First-principles data

the (110) thortveitite-type lutetium pyrosilicate surface (5.3 Å slab) was studied in BLYP (remark: doubtful: it includes the strain energy of another functional's geometry), where its surface energy γ equals 1.06 J m-2. the (100) LaIrNiAs2 surface in P4/nmm, tetragonal (8.7 Å slab) was studied in MACE-MPA-0 (machine-learned potential), where its surface energy γ equals 0.91 J m-2. Within PBEsol, the (100) TiVGe2Si2 surface in C2, monoclinic (8.3 Å slab) is found to have a surface energy γ of 1.80 J m-2. Within SevenNet-l3i5 (machine-learned potential), the (11-20) AlGaO3 surface in R3c, rhombohedral (4.9 Å slab) is found to have a surface energy γ of 1.44 J m-2.